First-principles data

With PBEsol, we obtain for the band of the bend of SiH bonded to Ge and two Si (2 modes per cell) at the reacting site before the step H* + H* → H2(g) (at two bonded surface atoms (Ge-H and Ge-H)) on H-covered Si(110) (1.3 nm² cell) an intensity-weighted mean harmonic frequency of 592 cm⁻¹.
Calculations on the band of the symmetric C-H stretch of CH3 bonded to N (2 modes per cell) at the reacting site after the step O-H* + Mo(NtBu)2(NMe2)2 → O-Mo(NtBu)2(NMe2)* + HNMe2 on (101) surface of α-cristobalite SiO$_{2}$ with 4.9 Q³ silanols/nm² (1.6 nm² cell) with PBEsol (remark: such values missed their lab check in r2SCAN+rVV10; the product may have lower forms) yield an intensity-weighted mean harmonic frequency of 2894 cm⁻¹.